Crystal  Symmetry  System  Method  Remark  Result
Zr2TiS3Se3  P3m1  -  HSE06+D3(BJ)  without LO-TO splitting  maximum zone-center phonon frequency (no LO-TO splitting) 362 cm^-1
SnCdO3  Cmcm  -  N12  -  minimum optical phonon frequency ω_min at the Γ point (imaginary modes negative) 69.95 cm^-1
WZn7  Fm-3m  -  optPBE-vdW  -  mean density of states in a window of roughly ±0.2 eV centred on EF 0.283 states/eV per atom
Cu4Zr6TiSc  I4mm  +1.2% (001) biaxial strain  BEEF-vdW  -  calculated VBM–CBM gap 0.00 eV
GaNb5  P2/m  uniaxial strain ε = +1.5% along [100]  optB88-vdW  -  volume 17.7 Å^3/atom
ReSeS  P2/m  -  r2SCAN+rVV10  without LO-TO splitting  maximum zone-center phonon frequency (no LO-TO splitting) 436 cm^-1
MoZr3  Immm  -  SevenNet-0 (machine-learned potential)  doubtful: it relaxed to a cell whose proportions differ from the given one's by over 8%  volume 21.0 Å^3/atom
Mo3HfN4  Pm-3m  -  GGA-PBEsol  doubtful: two programs disagree under PBEsol  formation energy per atom -0.64 eV atom⁻¹